## CaIrGa4 [Pmma]
DFT (PBEsol) results
ΔE_f: -0.52 eV atom⁻¹

## Mg2Ag2BiSb [Imma]
OFR2 results
remark: doubtful: it includes the strain energy of another functional's geometry
ΔE_f: -0.15 eV atom⁻¹

## GaPdLa [P-6m2, No. 187]
WC results
ΔE_f: -0.81 eV atom⁻¹

## PdV [P4/nmm, No. 129]
BEEF-vdW results
ΔE_f: -0.16 eV atom⁻¹

## Ru5AuGa6 [Immm]
optB86b-vdW results
remark: doubtful: it includes the strain energy of another functional's geometry
ΔE_f: -0.28 eV atom⁻¹

## BiHg6Ag2SbO12 [R-3, No. 148]
SevenNet-l3i5+D3(BJ) (machine-learned potential) results
ΔE_f: -0.57 eV atom⁻¹

## SrRu2GeP [I4mm]
DFT (r2SCAN) results
ΔE_f: -0.81 eV atom⁻¹

## Ag2Rh4Sc2B [I4/mmm, No. 139]
DFT (PBEsol) results
ΔE_f: -0.59 eV atom⁻¹

## ordered Ta0.5Nb0.5Pd3 [P-6m2, No. 187]
DFT-LDA results
ΔE_f: -0.48 eV atom⁻¹

## TaSn3SSe7 [Pm]
rVV10 results
ΔE_f: -0.43 eV atom⁻¹

## Mn3NbTaTi [I4/mmm, No. 139]
DFT-LDA results
remark: doubtful: it includes the strain energy of another functional's geometry
ΔE_f: -0.25 eV atom⁻¹

## Sn4Hg2Se2STe3 [Pm]
DFT-LDA results
remark: doubtful: it includes the strain energy of another functional's geometry
ΔE_f: -0.26 eV atom⁻¹

## NiNb2 [I4/mcm, No. 140]
DFT-LDA results
remark: doubtful: it includes the strain energy of another functional's geometry
ΔE_f: -0.16 eV atom⁻¹

## KAu2AsO4 [I-42m]
SevenNet-0 (machine-learned potential) results
ΔE_f: -0.79 eV atom⁻¹

## BiAu2Y2 [P4/mbm, No. 127]
DFT (PBEsol) results
ΔE_f: -0.85 eV atom⁻¹

## PdRb2SSe [Imm2, No. 44]
mBEEF results
remark: doubtful: it includes the strain energy of another functional's geometry
ΔE_f: -1.04 eV atom⁻¹